First-principles data

- free-standing HfO$_{2}$ slab (parent phase: polar orthorhombic Pca21, orientation: (101), cation layers: 8), polar axis c, at +3% biaxial strain, with 1 × (OH⁻ added on the positive face and H⁺ added on the negative face) per 39 Å² cell: r²SCAN+rVV10 (remark: not checked against measurements; sensitive to the arrangement of H; the k-mesh can miss a band edge) ionization energy I at the face with positive polarization charge 7.05 eV, IE of the P⁻ face 5.29 eV, electron affinity χ of the positively poled surface 3.43 eV, electron affinity of the negative polar surface 1.67 eV, computed band-gap energy (counting any surface states) 3.6 eV